Relaxed structures from a DFT study of a Ge vacancy near the interface of SiO2 on Si0.5Ge0.5(001) strained to Si

They can include metastable forms and reference structures, such as a clean host or a free molecule. Learned potentials proposed many of the starting structures, and made any amorphous part.

A periodic cell (Ge43H6O69Si89, charge +2), relaxed in HSE06:
207
Lattice="10.8886 0 0 0 10.8886 0 0.5626 0.159 30.5215" pbc="T T T"
O 2.872 8.124 0.178
O 8.378 2.642 0.292
Si 4.4 4.14 0.625
Si 1.703 7.05 0.609
Si 3.935 9.29 0.649
Si 1.31 1.188 0.728
Si 7.283 1.514 0.775
Si 7.496 7.325 0.78
Si 9.136 9.087 0.752
Si 9.458 3.739 0.868
Si 2.818 5.372 1.903
Ge 5.71 2.773 2.046
Si 8.319 5.469 1.999
Ge 0.134 8.206 1.965
Ge 5.616 8.201 1.973
Si 2.795 10.828 2.034
Si 8.273 10.792 2.139
Ge 0.108 2.568 2.225
Ge 4.206 1.366 3.356
Si 1.543 4.049 3.403
Ge 4.191 6.753 3.358
Ge 9.71 6.769 3.425
Si 7.03 4.133 3.461
Si 1.476 9.505 3.457
Si 6.867 9.537 3.498
Ge 9.616 1.196 3.616
Si 2.886 2.731 4.8
Ge 0.181 5.383 4.835
Ge 5.571 5.383 4.838
Si 2.836 8.15 4.802
Si 8.31 8.178 4.783
Si 8.302 2.739 4.859
Ge 5.51 10.879 4.875
Ge 0.151 10.715 5.005
Ge 1.545 1.348 6.236
Ge 6.944 1.379 6.243
Si 9.704 4.047 6.24
Si 4.189 4.07 6.236
Ge 6.972 6.856 6.228
Si 4.132 9.499 6.23
Ge 1.49 6.785 6.295
Si 9.559 9.4 6.353
Si 8.223 5.311 7.513
Ge 5.579 2.77 7.645
Si 2.879 5.413 7.64
Ge 5.554 8.21 7.644
Si 2.803 10.807 7.644
Si 8.282 10.876 7.644
Ge 0.162 2.719 7.667
Ge 10.873 8.007 7.843
Ge 4.16 1.353 9.005
Si 1.517 4.115 9.014
Si 6.97 9.532 9.019
Ge 9.629 1.349 9.068
Si 6.988 4.101 9.09
Ge 4.188 6.81 9.065
Si 1.456 9.476 9.079
Ge 10.959 5.559 10.294
Si 8.366 8.181 10.361
Si 2.871 2.776 10.456
Si 8.316 2.763 10.471
Ge 5.601 5.439 10.467
Si 2.858 8.22 10.461
Ge 5.57 10.904 10.461
Ge 11.034 10.865 10.479
Ge 1.575 1.374 11.846
Si 9.657 4.166 11.79
Ge 1.509 6.807 11.814
Ge 7.059 6.816 11.818
Si 9.628 9.492 11.806
Si 4.177 9.591 11.844
Ge 6.92 1.424 11.878
Si 4.225 4.085 11.854
Ge 11.085 2.804 13.193
Si 2.904 5.422 13.223
Ge 10.965 8.137 13.223
Ge 5.617 8.276 13.166
Si 8.223 10.816 13.16
Si 8.355 5.435 13.276
Si 2.877 10.907 13.32
Ge 5.554 2.811 13.375
Ge 9.623 1.302 14.44
Si 1.599 4.1 14.629
Ge 4.286 6.864 14.582
Si 1.478 9.468 14.55
Si 7.024 4.169 14.723
Si 6.934 9.551 14.663
Ge 4.175 1.404 14.822
Ge 9.642 6.796 14.758
Si 10.94 10.764 15.822
Si 8.385 2.678 15.924
Si 2.828 8.182 15.941
Ge 11.136 5.398 16.069
Ge 5.827 5.735 16.098
Si 8.256 8.237 16.08
Si 3.015 3.006 16.209
Ge 5.623 10.892 16.168
O 1.073 0.908 16.566
Si 10.082 3.623 17.215
Si 4.243 4.612 17.337
Si 9.442 9.771 17.331
Si 7.329 1.19 17.391
Si 1.844 6.591 17.369
Si 3.988 9.605 17.355
Si 0.798 2.017 17.719
O 2.289 2.676 17.684
Ge 6.947 7.194 17.788
O 3.082 5.648 17.868
O 8.424 10.951 17.86
H 3.057 10.573 17.994
H 9.618 4.04 18.547
O 5.047 3.993 18.597
O 10.031 8.978 18.629
O 6.834 2.046 18.676
O 1.119 7.225 18.668
Si 5.339 8.571 18.91
O 11.206 1.235 19.039
Si 6.343 3.423 19.373
O 7.565 4.496 19.408
O 9.608 6.453 19.444
Si 10.659 7.699 19.418
Si 8.042 6.036 19.674
O 5.935 9.871 19.72
O 4.773 7.54 20.049
Si 10.94 1.27 20.637
O 5.859 3.112 20.858
O 11.082 8.184 20.89
O 9.356 1.213 21.012
O 0.695 2.645 21.142
Si 5.658 10.427 21.229
O 0.727 10.812 21.241
O 4.664 0.804 21.279
O 7.787 6.324 21.254
O 3.277 2.991 21.496
Si 4.728 2.357 21.729
Si 4.596 7.683 21.664
O 7.065 10.91 21.819
O 1.619 4.991 21.909
Si 10.96 9.468 21.869
O 3.077 7.279 22.017
Si 8.616 0.265 22.113
Si 1.804 3.372 22.055
O 4.963 9.215 22.052
O 9.377 9.727 22.099
O 5.572 6.698 22.476
Si 7.057 6.114 22.698
Si 2.353 6.09 22.84
O 7.005 4.555 23.144
O 5.227 2.541 23.254
O 0.797 9.174 23.268
O 1.536 2.826 23.546
O 8.75 0.935 23.566
O 3.487 5.257 23.637
O 1.356 6.715 23.935
O 7.762 6.945 23.893
Si 6.221 3.499 24.101
H 1.982 3.22 24.299
Si 0.688 8.088 24.454
O 10.05 7.778 24.792
O 7.218 2.551 24.941
Si 8.099 1.198 25.009
O 5.353 4.348 25.172
Si 3.935 5.105 25.167
Si 8.623 7.225 25.232
O 7.195 10.802 25.453
O 2.766 4.185 25.827
O 1.403 8.656 25.767
O 4.055 6.55 25.861
O 9.324 1.439 26.036
O 8.789 5.833 26.062
O 7.967 8.362 26.189
O 5.449 8.814 26.226
Si 6.889 9.545 26.431
H 2.846 10.63 26.424
O 0.783 2.653 26.672
Si 4.553 7.653 26.93
Si 2.165 9.443 26.948
Si 10.174 2.221 27.148
Si 2.054 3.537 27.118
O 9.398 3.605 27.515
Si 9.001 5.181 27.523
O 3.263 8.398 27.568
O 3.143 2.605 27.864
O 5.316 4.146 27.947
O 6.909 10.155 27.945
O 5.418 6.833 28.045
O 1.632 4.736 28.106
O 1.095 9.92 28.077
O 5.403 1.451 28.31
O 7.623 5.351 28.349
O 10.197 6.001 28.282
O 10.363 1.167 28.38
Si 4.588 2.822 28.538
Si 6.041 5.449 28.602
Si 6.174 0.215 29.018
Si 0.611 5.485 29.092
Si 11.026 10.746 29.072
O 9.913 9.739 29.712
O 1.444 6.665 29.826
H 7.746 7.248 29.878
O 5.119 10.207 29.871
O 7.266 0.875 30.01
O 4.418 3.142 30.126
O 10.974 4.426 30.192
O 5.774 5.381 30.217
H 2.494 2.259 30.295
O 0.951 0.31 30.397

A periodic cell (Ge43H6O69Si89, charge +1, net moment 1 μB), relaxed in HSE06:
207
Lattice="10.8886 0 0 0 10.8886 0 0.5626 0.159 30.5215" pbc="T T T"
O 2.854 8.115 0.184
O 8.361 2.632 0.299
Si 4.378 4.134 0.643
Si 1.681 7.043 0.623
Si 1.292 1.182 0.75
Si 3.918 9.279 0.669
Si 7.265 1.506 0.79
Si 7.47 7.314 0.806
Si 9.114 9.074 0.767
Si 9.44 3.73 0.884
Si 2.788 5.366 1.912
Si 8.302 5.459 2.018
Ge 0.112 8.194 1.984
Ge 5.588 8.188 2.008
Ge 5.69 2.765 2.056
Si 2.773 10.816 2.051
Ge 0.083 2.559 2.245
Si 8.254 10.78 2.151
Ge 4.188 1.355 3.367
Si 1.517 4.047 3.422
Ge 4.145 6.735 3.385
Si 7.004 4.122 3.472
Ge 9.691 6.76 3.451
Si 1.453 9.496 3.477
Si 6.858 9.522 3.522
Ge 9.591 1.178 3.634
Si 2.867 2.728 4.809
Ge 5.554 5.395 4.843
Si 2.785 8.132 4.844
Si 8.292 8.158 4.828
Si 8.292 2.734 4.868
Ge 0.149 5.368 4.876
Ge 5.494 10.869 4.886
Ge 0.121 10.698 5.027
Ge 1.529 1.338 6.238
Ge 6.926 1.379 6.244
Si 4.177 4.066 6.229
Ge 6.972 6.789 6.245
Si 4.12 9.483 6.238
Si 9.638 4.048 6.262
Ge 1.417 6.788 6.363
Si 9.566 9.366 6.399
Si 2.878 5.42 7.643
Si 8.334 5.414 7.64
Ge 5.57 8.197 7.627
Si 2.791 10.797 7.646
Si 8.28 10.88 7.639
Ge 0.144 2.726 7.651
Ge 5.567 2.77 7.657
Ge 10.768 7.954 8.04
Ge 4.155 1.342 8.988
Si 1.529 4.099 8.995
Si 6.995 4.104 9.037
Si 6.978 9.53 9.005
Ge 9.634 1.35 9.068
Ge 4.2 6.815 9.065
Si 1.454 9.477 9.08
Ge 11.01 5.567 10.286
Si 8.483 8.179 10.252
Si 2.889 2.779 10.449
Si 8.312 2.78 10.447
Ge 5.634 5.438 10.443
Ge 5.583 10.907 10.445
Si 2.876 8.236 10.459
Ge 11.056 10.884 10.482
Ge 7.122 6.838 11.745
Ge 1.592 1.39 11.846
Si 4.248 4.101 11.835
Si 9.669 4.177 11.762
Ge 1.539 6.814 11.814
Si 9.639 9.502 11.783
Si 4.199 9.598 11.838
Ge 6.935 1.43 11.86
Ge 5.668 8.275 13.121
Si 8.243 10.823 13.143
Ge 11.1 2.823 13.177
Si 2.931 5.43 13.217
Si 8.372 5.452 13.243
Ge 10.981 8.152 13.204
Si 2.896 10.915 13.312
Ge 5.568 2.818 13.358
Ge 9.641 1.314 14.422
Si 1.493 9.479 14.538
Si 1.615 4.112 14.618
Ge 4.324 6.879 14.553
Si 6.95 9.557 14.643
Si 7.042 4.182 14.696
Ge 9.657 6.807 14.736
Ge 4.189 1.416 14.812
Si 10.953 10.773 15.808
Si 8.398 2.689 15.904
Si 2.853 8.188 15.917
Ge 11.151 5.413 16.053
Ge 5.844 5.74 16.081
Si 8.269 8.243 16.065
Ge 5.64 10.899 16.15
Si 3.025 3.015 16.2
O 1.081 0.905 16.576
Si 10.093 3.636 17.195
Si 4.256 4.622 17.318
Si 1.861 6.603 17.348
Si 4.006 9.611 17.337
Si 9.452 9.779 17.311
Si 7.344 1.199 17.371
Si 0.805 2.03 17.71
O 2.297 2.685 17.679
Ge 6.958 7.197 17.774
O 8.439 10.962 17.85
O 3.097 5.66 17.859
H 3.076 10.573 17.986
H 9.631 4.052 18.529
O 5.059 4.005 18.585
O 10.041 8.988 18.617
O 6.846 2.053 18.662
O 1.132 7.236 18.652
Si 5.35 8.572 18.894
O 11.211 1.262 19.042
Si 6.354 3.43 19.355
O 7.577 4.501 19.406
O 9.62 6.461 19.441
Si 10.671 7.707 19.397
Si 8.051 6.045 19.661
O 5.944 9.872 19.713
O 4.78 7.549 20.043
Si 10.941 1.284 20.636
O 5.865 3.115 20.841
O 11.092 8.192 20.874
O 9.357 1.23 21.016
O 0.696 2.653 21.158
O 7.795 6.324 21.248
Si 5.657 10.436 21.213
O 0.722 10.821 21.237
O 4.66 0.811 21.26
O 3.282 3.006 21.486
Si 4.732 2.365 21.71
Si 4.604 7.693 21.656
O 7.059 10.929 21.81
O 1.62 5 21.918
Si 10.952 9.472 21.852
O 3.087 7.284 22.017
O 4.963 9.227 22.044
Si 8.612 0.269 22.104
Si 1.813 3.381 22.059
O 9.366 9.728 22.068
O 5.583 6.715 22.475
Si 7.065 6.121 22.691
Si 2.359 6.101 22.843
O 6.999 4.564 23.145
O 5.231 2.542 23.237
O 0.769 9.179 23.261
O 8.747 0.914 23.568
O 1.561 2.829 23.55
O 3.488 5.264 23.642
O 1.363 6.733 23.936
O 7.779 6.948 23.884
Si 6.217 3.499 24.094
H 1.993 3.235 24.305
Si 0.686 8.101 24.455
O 10.057 7.772 24.82
O 7.217 2.548 24.926
Si 8.092 1.191 25.008
O 5.342 4.333 25.171
Si 3.929 5.1 25.175
Si 8.62 7.224 25.239
O 7.18 10.803 25.456
O 2.752 4.188 25.831
O 1.414 8.689 25.751
O 4.056 6.544 25.866
O 9.317 1.434 26.031
O 8.769 5.831 26.068
O 7.955 8.366 26.184
O 5.437 8.81 26.234
Si 6.875 9.546 26.44
H 2.853 10.64 26.468
O 0.769 2.653 26.675
Si 4.544 7.646 26.942
Si 2.158 9.447 26.964
Si 2.041 3.537 27.125
Si 10.161 2.214 27.153
O 9.378 3.596 27.509
Si 8.986 5.174 27.53
O 3.248 8.386 27.571
O 3.132 2.602 27.859
O 5.303 4.139 27.95
O 6.892 10.156 27.95
O 1.617 4.734 28.112
O 5.409 6.826 28.052
O 1.073 9.909 28.08
O 5.382 1.442 28.322
O 10.185 5.992 28.28
O 10.348 1.155 28.376
O 7.608 5.341 28.353
Si 4.572 2.818 28.549
Si 6.026 5.439 28.616
Si 6.156 0.208 29.036
Si 0.594 5.478 29.105
Si 11.008 10.737 29.085
O 9.897 9.73 29.722
O 1.422 6.663 29.829
H 7.714 7.243 29.903
O 5.104 10.193 29.882
O 7.254 0.872 30.014
O 4.391 3.146 30.129
O 10.949 4.414 30.193
O 5.755 5.371 30.224
H 2.48 2.251 30.318
O 0.939 0.312 30.396

A periodic cell (Ge43H6O69Si89), relaxed in HSE06:
207
Lattice="10.8886 0 0 0 10.8886 0 0.5626 0.159 30.5215" pbc="T T T"
O 2.862 8.147 0.154
O 8.367 2.67 0.27
Si 4.417 4.152 0.638
Si 1.703 7.068 0.615
Si 3.93 9.305 0.646
Si 1.323 1.204 0.723
Si 7.284 1.538 0.781
Si 7.503 7.347 0.799
Si 9.144 9.111 0.778
Si 9.445 3.763 0.871
Si 2.834 5.389 1.892
Si 8.314 5.484 2.018
Ge 0.143 8.22 1.979
Ge 5.604 8.217 1.963
Si 2.806 10.852 2.033
Ge 5.715 2.786 2.065
Si 8.278 10.831 2.144
Ge 0.099 2.576 2.198
Ge 4.213 1.375 3.378
Si 1.567 4.032 3.367
Ge 4.209 6.758 3.362
Ge 9.716 6.782 3.436
Si 7.022 4.144 3.488
Si 1.49 9.533 3.458
Si 6.844 9.575 3.471
Ge 9.617 1.241 3.626
Si 8.272 8.214 4.738
Si 2.896 2.743 4.821
Ge 0.215 5.351 4.789
Si 2.856 8.165 4.789
Si 8.316 2.774 4.897
Ge 5.581 5.417 4.871
Ge 5.517 10.899 4.904
Ge 0.152 10.758 4.987
Si 9.7 4.108 6.241
Ge 1.505 6.786 6.223
Ge 7.026 6.843 6.222
Ge 1.551 1.36 6.263
Ge 6.956 1.393 6.282
Si 4.194 4.084 6.267
Si 9.554 9.426 6.272
Si 4.145 9.501 6.253
Si 8.664 5.738 7.596
Ge 10.624 7.76 7.64
Ge 5.602 8.199 7.645
Ge 0.151 2.761 7.67
Ge 5.66 2.857 7.693
Si 2.84 5.428 7.653
Si 2.756 10.757 7.673
Si 8.29 10.838 7.657
Ge 4.175 1.364 8.998
Si 7.183 4.286 9.013
Si 1.307 9.312 9.002
Ge 9.632 1.349 9.062
Si 1.411 4.212 9.067
Ge 4.2 6.805 9.059
Si 7.076 9.415 9.074
Si 2.832 2.798 10.438
Si 8.328 2.805 10.448
Ge 5.654 5.437 10.443
Ge 10.77 5.668 10.414
Si 8.538 7.95 10.405
Si 2.799 8.181 10.432
Ge 11.002 10.793 10.448
Ge 5.596 10.853 10.435
Ge 1.555 1.334 11.807
Ge 6.921 1.425 11.835
Si 4.239 4.081 11.823
Si 9.594 9.458 11.826
Si 4.144 9.569 11.807
Si 9.662 4.119 11.868
Ge 1.502 6.767 11.851
Ge 7.039 6.818 11.871
Si 8.211 10.815 13.149
Ge 11.08 2.735 13.214
Si 2.92 5.401 13.229
Ge 10.977 8.143 13.239
Ge 5.576 8.261 13.165
Si 8.322 5.399 13.309
Si 2.867 10.891 13.298
Ge 5.552 2.796 13.352
Ge 9.609 1.262 14.467
Si 1.603 4.063 14.619
Ge 4.269 6.854 14.598
Si 1.479 9.465 14.568
Si 6.9 9.553 14.645
Si 7.001 4.14 14.745
Ge 9.634 6.786 14.748
Ge 4.166 1.395 14.803
Si 10.932 10.737 15.843
Si 8.374 2.657 15.94
Ge 11.138 5.385 16.047
Si 2.817 8.171 15.96
Ge 5.81 5.72 16.11
Si 8.243 8.238 16.058
Si 3.013 2.992 16.203
Ge 5.613 10.891 16.165
O 1.06 0.889 16.589
Si 10.075 3.623 17.208
Si 4.227 4.6 17.339
Si 9.426 9.754 17.332
Si 7.32 1.171 17.398
Si 1.831 6.573 17.366
Si 3.987 9.599 17.36
Si 0.791 2.022 17.712
O 2.288 2.663 17.69
Ge 6.941 7.185 17.771
O 3.063 5.629 17.89
O 8.41 10.931 17.886
H 3.063 10.55 18.036
H 9.635 4.041 18.549
O 5.023 3.971 18.611
O 9.995 8.949 18.643
O 6.82 2.022 18.697
O 1.101 7.198 18.677
Si 5.344 8.558 18.9
O 11.201 1.254 19.05
Si 6.327 3.408 19.367
O 7.547 4.482 19.415
Si 10.639 7.673 19.412
O 9.598 6.421 19.463
Si 8.02 6.029 19.654
O 5.942 9.851 19.736
O 4.774 7.535 20.056
Si 10.929 1.265 20.636
O 5.851 3.106 20.864
O 11.062 8.164 20.891
O 9.345 1.206 21.016
O 0.682 2.625 21.185
O 7.762 6.321 21.244
Si 5.654 10.414 21.23
O 0.711 10.798 21.231
O 4.659 0.791 21.288
O 3.27 2.973 21.521
Si 4.728 2.346 21.732
Si 4.592 7.679 21.663
O 7.054 10.905 21.839
O 1.616 4.978 21.914
Si 10.945 9.453 21.855
O 3.071 7.275 22.019
Si 8.608 0.259 22.116
Si 1.799 3.36 22.076
O 4.954 9.209 22.065
O 9.365 9.72 22.105
O 5.56 6.696 22.493
Si 7.05 6.114 22.689
Si 2.346 6.085 22.837
O 7.002 4.557 23.148
O 5.233 2.529 23.259
O 0.791 9.169 23.254
O 8.75 0.935 23.566
O 1.538 2.838 23.577
O 3.479 5.26 23.64
O 1.338 6.707 23.925
O 7.766 6.95 23.878
Si 6.22 3.498 24.101
H 1.979 3.249 24.324
Si 0.685 8.088 24.442
O 10.047 7.793 24.794
O 7.223 2.557 24.942
Si 8.106 1.204 25.012
O 5.347 4.345 25.168
Si 3.935 5.113 25.17
Si 8.619 7.23 25.223
O 7.201 10.808 25.454
O 1.423 8.655 25.741
O 2.76 4.205 25.832
O 4.07 6.562 25.85
O 9.337 1.449 26.027
O 8.788 5.834 26.042
O 7.957 8.365 26.18
O 5.446 8.83 26.232
Si 6.889 9.555 26.441
H 2.847 10.628 26.428
O 0.791 2.666 26.678
Si 4.557 7.66 26.934
Si 2.158 9.44 26.942
Si 2.061 3.551 27.132
Si 10.181 2.229 27.152
O 9.399 3.614 27.497
Si 9.012 5.193 27.511
O 3.256 8.394 27.559
O 3.161 2.62 27.854
O 5.331 4.159 27.934
O 6.918 10.169 27.947
O 5.425 6.84 28.039
O 1.062 9.91 28.039
O 1.641 4.749 28.116
O 10.218 6.02 28.237
O 5.414 1.463 28.29
O 7.634 5.371 28.329
O 10.366 1.171 28.372
Si 4.605 2.836 28.539
Si 6.054 5.457 28.606
Si 6.175 0.23 29.025
Si 0.611 5.509 29.093
Si 11.031 10.748 29.071
O 9.919 9.759 29.724
O 1.441 6.691 29.816
H 7.771 7.277 29.889
O 5.108 10.221 29.851
O 7.263 0.9 30.005
O 4.44 3.158 30.117
O 10.938 4.456 30.169
O 5.798 5.384 30.21
O 1.013 0.312 30.347
H 2.5 2.288 30.297

A periodic cell (Ge43H6O69Si89, net moment 2 μB), relaxed in HSE06:
207
Lattice="10.8886 0 0 0 10.8886 0 0.5626 0.159 30.5215" pbc="T T T"
O 2.871 8.137 0.169
O 8.375 2.652 0.289
Si 4.405 4.145 0.647
Si 1.703 7.062 0.621
Si 1.321 1.209 0.734
Si 3.939 9.297 0.659
Si 7.284 1.524 0.792
Si 7.51 7.333 0.799
Si 9.148 9.094 0.774
Si 9.448 3.756 0.879
Si 2.817 5.384 1.904
Si 8.317 5.476 2.029
Ge 0.142 8.211 1.99
Ge 5.622 8.208 1.978
Si 2.803 10.845 2.035
Ge 5.714 2.782 2.066
Si 8.28 10.804 2.149
Ge 0.106 2.591 2.215
Ge 4.212 1.371 3.377
Si 1.54 4.061 3.41
Ge 4.205 6.752 3.355
Si 7.02 4.137 3.493
Ge 9.716 6.775 3.455
Si 1.49 9.528 3.465
Si 6.879 9.538 3.51
Ge 9.618 1.227 3.614
Si 2.886 2.748 4.81
Si 2.862 8.159 4.789
Si 8.307 8.179 4.816
Si 8.316 2.753 4.885
Ge 0.184 5.378 4.867
Ge 5.571 5.414 4.864
Ge 5.527 10.885 4.89
Ge 0.147 10.754 4.989
Ge 1.549 1.365 6.247
Si 4.154 9.501 6.242
Ge 6.957 1.378 6.27
Si 4.188 4.075 6.253
Si 9.659 4.077 6.274
Ge 1.519 6.821 6.268
Ge 7.006 6.805 6.258
Si 9.607 9.415 6.337
Si 2.858 5.426 7.646
Ge 5.588 8.195 7.641
Si 2.817 10.82 7.649
Ge 0.147 2.742 7.666
Ge 5.595 2.784 7.669
Si 8.394 5.467 7.678
Si 8.298 10.845 7.655
Ge 10.88 7.985 7.812
Ge 4.166 1.364 9.003
Si 7.021 4.127 9.044
Si 1.437 4.186 9.032
Si 7.046 9.444 9.047
Si 1.459 9.47 9.03
Ge 9.631 1.346 9.072
Ge 4.197 6.808 9.065
Ge 10.789 5.66 10.296
Si 8.505 7.99 10.333
Si 2.832 2.798 10.437
Si 2.839 8.214 10.444
Ge 5.589 10.863 10.434
Si 8.301 2.768 10.461
Ge 5.617 5.421 10.457
Ge 11.028 10.831 10.464
Ge 1.555 1.364 11.828
Si 4.213 4.085 11.838
Si 9.647 4.148 11.807
Ge 1.48 6.786 11.793
Ge 7.05 6.815 11.826
Si 9.605 9.452 11.786
Si 4.168 9.577 11.828
Ge 6.916 1.405 11.858
Si 8.223 10.795 13.141
Ge 11.068 2.78 13.192
Si 2.886 5.42 13.208
Ge 10.97 8.14 13.216
Ge 5.603 8.258 13.157
Si 8.327 5.411 13.28
Si 2.869 10.901 13.301
Ge 5.543 2.797 13.352
Ge 9.613 1.277 14.44
Si 1.472 9.466 14.55
Si 1.588 4.086 14.616
Ge 4.265 6.859 14.573
Si 6.917 9.544 14.647
Si 7.003 4.149 14.722
Ge 9.634 6.788 14.736
Ge 4.163 1.398 14.809
Si 10.93 10.748 15.825
Si 8.37 2.659 15.919
Si 2.815 8.175 15.944
Ge 11.127 5.394 16.053
Ge 5.806 5.723 16.09
Si 8.249 8.231 16.063
Si 3.004 3.002 16.195
Ge 5.616 10.888 16.156
O 1.059 0.884 16.59
Si 10.066 3.62 17.198
Si 4.226 4.605 17.327
Si 3.986 9.599 17.349
Si 9.428 9.758 17.321
Si 7.321 1.176 17.387
Si 1.831 6.581 17.361
Si 0.785 2.022 17.707
O 2.276 2.674 17.68
Ge 6.935 7.183 17.766
O 3.066 5.638 17.88
O 8.413 10.937 17.873
H 3.065 10.556 18.02
H 9.616 4.03 18.538
O 5.025 3.978 18.597
O 10.009 8.964 18.634
O 6.822 2.029 18.684
O 1.106 7.207 18.674
Si 5.34 8.56 18.895
O 11.203 1.263 19.052
Si 6.327 3.412 19.358
O 7.547 4.486 19.413
Si 10.642 7.683 19.405
O 9.595 6.435 19.453
Si 8.02 6.034 19.651
O 5.937 9.855 19.729
O 4.772 7.538 20.052
Si 10.927 1.27 20.638
O 5.845 3.108 20.853
O 11.062 8.169 20.887
O 9.342 1.21 21.015
O 0.676 2.631 21.19
O 7.766 6.322 21.242
Si 5.649 10.419 21.224
O 0.707 10.803 21.235
O 4.654 0.796 21.279
O 3.266 2.981 21.514
Si 4.723 2.351 21.724
Si 4.591 7.682 21.66
O 7.049 10.911 21.832
O 1.611 4.983 21.925
Si 10.94 9.456 21.855
O 3.072 7.274 22.018
Si 8.603 0.26 22.111
Si 1.797 3.364 22.079
O 4.95 9.215 22.058
O 9.358 9.719 22.096
O 5.564 6.704 22.489
Si 7.052 6.117 22.687
Si 2.35 6.089 22.844
O 6.997 4.56 23.144
O 5.229 2.534 23.25
O 0.779 9.169 23.256
O 8.748 0.927 23.565
O 1.544 2.833 23.578
O 3.484 5.259 23.642
O 1.354 6.718 23.938
O 7.769 6.949 23.878
Si 6.217 3.498 24.096
H 1.986 3.245 24.324
Si 0.685 8.093 24.45
O 10.05 7.779 24.803
O 7.221 2.554 24.933
Si 8.103 1.202 25.01
O 5.346 4.339 25.169
Si 3.935 5.109 25.174
Si 8.617 7.226 25.227
O 7.198 10.808 25.456
O 1.413 8.676 25.748
O 2.759 4.204 25.836
O 4.072 6.558 25.853
O 9.335 1.45 26.024
O 8.774 5.832 26.051
O 7.958 8.367 26.178
O 5.446 8.826 26.236
Si 6.888 9.554 26.443
H 2.86 10.63 26.435
O 0.787 2.665 26.683
Si 4.557 7.656 26.938
Si 2.163 9.447 26.951
Si 2.058 3.55 27.137
Si 10.177 2.227 27.154
O 9.393 3.61 27.501
Si 9.005 5.189 27.519
O 3.254 8.39 27.561
O 3.158 2.617 27.856
O 5.329 4.152 27.942
O 6.918 10.168 27.948
O 5.424 6.835 28.043
O 1.638 4.748 28.12
O 1.082 9.925 28.059
O 10.214 6.016 28.24
O 5.408 1.455 28.301
O 7.63 5.363 28.343
O 10.358 1.165 28.371
Si 4.601 2.83 28.546
Si 6.048 5.452 28.615
Si 6.176 0.224 29.032
Si 0.607 5.507 29.098
Si 11.029 10.751 29.081
O 9.924 9.745 29.721
O 1.437 6.689 29.821
H 7.773 7.257 29.892
O 5.116 10.209 29.86
O 7.267 0.895 30.008
O 4.431 3.152 30.124
O 10.932 4.451 30.17
O 5.78 5.382 30.218
H 2.494 2.28 30.293
O 0.981 0.329 30.372
